Computed values

GGA-PBEsol predicts that monoclinic Ag2CuS2 (P2_1/c) has a cell length a of 3.436 Å, a cell parameter along the b axis of 8.227 Å, a lattice parameter c of 6.405 Å, a mass per unit volume of 6.589 g/cm³, an average distance from each atom to its closest neighbor of 2.363 Å and an interaxial angle β in the conventional cell of 107.1 deg. SCAN+rVV10 predicts that rhombohedral Mg2Cd2ZnS5 (R3m) (at the lattice parameters of Mg2Cd2ZnSe5) has a theoretical smallest direct gap of 1.490 eV. r²SCAN gives tetragonal Li8Sn (I4/mmm) a mass per unit volume of 1.652 g/cm³, an average distance from each atom to its closest neighbor of 2.765 Å, a cell length a of 8.682 Å, a lattice parameter c of 4.646 Å and a mean Li-site bond distance (CN = 12) of 3.042 Å. GGA-PBEsol predicts that rhombohedral MgLa2CoO6 (R-3) (+1.6% uniaxial strain parallel to [0001]) has an average DOS within approximately ±0.2 eV of the Fermi level of 0.555 states/eV per atom, a spin polarization near the Fermi level of -99.93 %, a maximum atom-resolved spin moment of 0.734 Bohr magnetons, an energy relative to the unstrained structure of 1.981 meV atom⁻¹ and a stress along the uniaxial loading direction (positive for tension) of 3.526 GPa.